Simulation summary

Calculations on Sn3GeO8 (Pmmm, no. 47) with PBEsol yield a volume of 11.5 Å³/atom.